Computed values

Crystal & Space group & System & Method & Remark & Result \\
\hline
Ga1 N4 Sc2 Y1 & P1, triclinic & 54% unlike-species pairs, P1 ordering & PBEsol & doubtful: it relaxed to a cell whose proportions differ from the given one's by over 8% & hole mass (harmonic mean over directions) 0.496 m_e; energy relative to the Cm order with 54% unlike pairs 16.55 meV/atom \\
Au1 Na3 Te2 & I4$_1$32, cubic & uniaxial strain ε = +3.6% along [111] & r²SCAN & doubtful & hole mass (harmonic mean over directions) 2.116 m_e \\
Mo4 Se1 Te7 & P3m1, trigonal & (0001) biaxial strain, ε = -1.2% & rev-vdW-DF2 & doubtful: two programs disagree under rev-vdW-DF2 & hole mass (harmonic mean over directions) 1.930 m_e \\
Ba2TlPCl2 & P-6m2 & +4.5% biaxial strain in the (0001) plane, other dimensions held & PBEsol & doubtful & hole mass (harmonic mean over directions) 5.897 m_e \\